DFT results

Crystal & Space group & Case & Functional & Remark & Result \\
\hline
PrCrO4 & #141 & (110) facet, 5.1 Å film & SOGGA & - & net spin moment 0.5 μ_B/atom \\
Pt2Co5Al7 & #10 & - & TPSS & - & net spin moment 0.2 μ_B/atom \\
GaAl3As2Sb2 & #156 & (11-20) facet, 8.3 Å film & r2SCAN & - & E_surf 0.5 J/m^2 \\
LaB8 & #191 & - & HSE06 & - & heat of formation 0.6 eV per atom \\
Ti4SiN2 & #63 & neutral nitrogen interstitial, 42-atom cell & vdW-DF-cx & - & N(E) within ~0.4 eV of E_F 0.495 states/eV per atom \\
TaW3Si8 & #12 & - & r2SCAN & - & cell length a 9.108 Å; b 9.129 Å; length of lattice vector c 4.553 Å; density ρ 9.680 g cm⁻³; avg. NN distance r_NN 2.617 Å; conventional unit cell angle β 119.8 deg \\
PdCuSn2 & #164 & - & PBEsol & - & elastic modulus C13 80.60 GPa; elastic modulus C33 170.9 GPa; elastic modulus C44 62.82 GPa; Poisson's ratio from the Hill-averaged bulk and shear moduli 0.352; speed of sound (longitudinal, polycrystalline) 4.142 km/s; polycrystalline shear wave velocity 1.980 km/s \\
Ba3ZnO4 & #167 & neutral barium-on-zinc antisite defect, 32-atom cell, from the pure elements & r2SCAN & - & formation energy E_f 0.1 eV \\
FeCoPt4Ni4 & P4mm & - & PET-OMat-S (machine-learned potential) & - & elastic modulus C44 108.8 GPa; Poisson's ratio from the Hill-averaged bulk and shear moduli 0.317; speed of sound (longitudinal, polycrystalline) 4.571 km/s; polycrystalline shear wave velocity 2.364 km/s; Debye temperature Θ_D from the average sound velocity 335.3 K \\
Pt5Ni & #189 & (10-10) facet, 12.2 Å film & PBEsol+DMFT & - & largest persistent d-electron local moment in the paramagnet 0.487 Bohr magnetons; largest instantaneous d-electron local moment 1.064 Bohr magnetons; quasiparticle mass renormalization 1.285 \\
Sr2Pt4AlGe3 & #115 & indium replacing germanium (4-fold site), 1 in 12 & PET-OMAD-S (machine-learned potential) & - & substitution energy 0.4 eV \\
Mg4ZnGa & #123 & (110) facet, 6.9 Å film & HSE06 & doubtful: it includes the strain energy of another functional's geometry & E_surf 0.7 J/m^2 \\